Calculated properties

At2Cl2Cs2Ge (space group I4/mmm) by PET-MAD-S 1.6 (machine-learned potential) → shear modulus (Hill average) 5.83 GPa, Young's modulus (Hill average) 15.36 GPa, elastic constant C11 27.85 GPa, elastic constant C12 13.67 GPa, elastic constant C13 4.10 GPa, elastic constant C33 28.39 GPa
Mg4SSe2Te (space group Aem2) by PET-OMat-S (machine-learned potential) → shear modulus (Hill average) 16.04 GPa, Young's modulus (Hill average) 42.89 GPa, highest zone-centre vibration of the computed cell 315.6 cm⁻¹, energy relative to the I-42m order 5.193 meV/atom, Poisson's ratio (Hill average) 0.337, longitudinal speed of sound in a polycrystal 4.571 km/s
Y4In2O (yttrium indium oxide) (space group P21/m) by MACE-MPA-0 (machine-learned potential) → shear modulus (Hill average) 22.96 GPa, Young's modulus (Hill average) 59.37 GPa, Poisson's ratio (Hill average) 0.293, longitudinal speed of sound in a polycrystal 3.815 km/s, transverse speed of sound in a polycrystal 2.065 km/s, elastic Debye temperature 230.1 K
Ta2GaC (tantalum gallium carbide) (space group R-3m) by PET-MAD-S 1.6 (machine-learned potential) → shear modulus (Hill average) 64.54 GPa, Young's modulus (Hill average) 171.8 GPa, elastic constant C11 281.6 GPa, elastic constant C12 108.5 GPa, elastic constant C13 121.8 GPa, elastic constant C33 256.5 GPa
Nb-Au compound Nb3Au2 (space group I4/mmm) by PET-MAD-S 1.6 (machine-learned potential) → shear modulus (Hill average) 43.66 GPa, Young's modulus (Hill average) 119.2 GPa, elastic constant C11 177.1 GPa, elastic constant C12 140.7 GPa, elastic constant C13 114.1 GPa, elastic constant C33 233.5 GPa
CaInCl3 (calcium indium chloride) (space group R3m) by DFT (r2SCAN) → shear modulus (Hill average) 10.69 GPa, Young's modulus (Hill average) 27.68 GPa, elastic constant C11 38.68 GPa, elastic constant C12 15.77 GPa, elastic constant C13 16.57 GPa
Co-Ru compound CoRu2 (space group Cmcm), at the lattice parameters of CoNi2 by MACE-MPA-0 (machine-learned potential) → shear modulus (Hill average) 279.1 GPa, Young's modulus (Hill average) 735.0 GPa, Poisson's ratio (Hill average) 0.317, longitudinal speed of sound in a polycrystal 8.885 km/s, transverse speed of sound in a polycrystal 4.602 km/s, elastic Debye temperature 690.3 K
Pd-Pb compound Pd7Pb (space group Fm-3m), at the lattice parameters of Ag7Pb by EAM (force field) → shear modulus (Hill average) 15.98 GPa, Young's modulus (Hill average) 44.30 GPa, elastic constant C11 74.73 GPa, elastic constant C12 59.66 GPa, elastic constant C44 26.30 GPa, Poisson's ratio (Hill average) 0.386